Computed values

formula & space group & case & method & remark & result \\
\hline
O2 adsorbed on bare Si0.5Ge0.5(100), with buckled dimers (p(2×2)) & - & coverage 0.82 per nm², reacted: split into O (on Si) and O (on Ge and Si), 1 O-O bond opened & HSE06-D3//r2SCAN+rVV10 & the same calculation in r2SCAN+rVV10 missed its lab check; one random arrangement of the alloy; other products may be lower & reactive adsorption energy from the gas (negative if exothermic) -7.10 eV \\
bixbyite In2O3 & Ia-3 & interstitial O, net spin 1 μB at charge -1 and 0 μB at charge -2 & DD-r2SCAN & one charge is never the lowest (negative U) & transition level above valence band (-1/-2) 2.56 eV; transition level below conduction band (-1/-2) 0.96 eV \\
gas-phase reaction CuCp2 + H2O → CuCp(OH) + CpH & - & - & transition-state theory on ωB97M-V//PBE0-D3(BJ) & not checked against measurements; the saddle lies below the separated products; the barrier from the reactants' complex may be much higher & log10 of the rate per molecule in s⁻¹ under 100 Pa of the co-reactant (200 °C) -3.1; log10 of the rate per molecule in s⁻¹ under 100 Pa of the co-reactant (300 °C) -2.1; log10 of the rate per molecule in s⁻¹ under 100 Pa of the co-reactant (400 °C) -1.5 \\
gas-phase reaction Ge(OMe)4 → Ge(OMe)3 + OMe & - & - & r2SCAN-D4//PBE0-D3(BJ) & not checked against measurements & bond dissociation enthalpy at 298 K 341.7 kJ/mol \\